Within AM05, Ba3Pd7In2 (space group C2/m, no. 12) is found to have a DOS near E_F (about ±0.4 eV) of 0.423 states/eV per atom.